| crystal | symmetry | case | method | result |
|---|---|---|---|---|
| cubic MnFePtAl | F-43m, #216 | - | WC | net magnetization 1.0 μB per atom |
| Sc3RuCu2 | P4/mmm | - | PET-OMat-S (machine-learned potential) | lowest zone-centre optic mode frequency (negative when imaginary) 94.62 1/cm |
| Pd4Ni | I4/mmm | +2% uniaxial strain along [110], other dimensions held | GGA-PBEsol | average nearest-neighbor distance ⟨dNN⟩ 2.635 Å; shortest Ni–neighbor distance in the first coordination shell 2.562 Å; longest Ni–neighbour distance in the first coordination sphere 2.744 Å |
| rhombohedral Mg2SnGeO6 | R3, #146 | - | GGA-PBEsol | εs 11 |